Simulation summary

ZnGaPS in R3m, #160 / r²SCAN+rVV10 / equilibrium crystal shape (ECS) flatness 1.01 / weighted surface energy γ̄ (Wulff shape) 0.87 J/m² / sphericity of the Wulff shape 0.91
Sr$_{2}$BiRuO$_{6}$ in C2/m, #12 / r²SCAN / equilibrium crystal shape (ECS) flatness 1.03 / weighted surface energy γ̄ (Wulff shape) 0.75 J/m² / formation energy of a 5 nm nanoparticle -1.940 eV per atom